At the rev-vdW-DF2 on r2SCAN+rVV10 geometries level, single Re adatom on suspended monolayer 1H (trigonal prismatic) MoS2 with one Mo site occupied by Nb (remark: not checked against measurements; assumes that the spin changes freely; a lower state that displaces an atom of the sheet isn't counted) shows an Eb for penetration through the sheet, from the most stable site of 2.83 eV.
According to r2SCAN+rVV10, V single atom on defective free-standing 1H-MoSe2 monolayer with a seven-atom vacancy (1 Mo + its 6 Se neighbours) (remark: not checked against measurements; the top is a crossing of two electronic states; the empty opening is metastable; leaving the opening costs more) has an Eb for penetration through the sheet, from the most stable site of 0.99 eV.
According to RPBE on r2SCAN+rVV10 geometries, Pb adatom on free-standing 1H-MoTe2 monolayer with a Mo monovacancy (remark: not checked against measurements; leaving the opening costs more) has an Eb for penetration through the sheet, from the most stable site of 1.48 eV.